r2SCAN gives WMo₅N₃ (#156) a cell volume per atom of 12.0 Å³/atom.
rev-vdW-DF2 gives PtS (#131) (-0.5% uniaxial strain along [100]) (remark: without LO-TO splitting) a highest-frequency Γ mode without LO–TO splitting of 463 cm⁻¹.